First-principles data

We ran DFT-HSE06 on a neutral N vacancy in Ti5Al2C2N [R-3m] (40-atom cell, from the pure elements) (remark: doubtful: it includes the strain energy of another functional's geometry) and found that its ΔEf is 4.77 eV.